We ran DFT (LDA) on Zr2CN (space group P4/mmm) (remark: doubtful: it includes the strain energy of another functional's geometry) and found that its energy of formation is -1.60 eV per atom.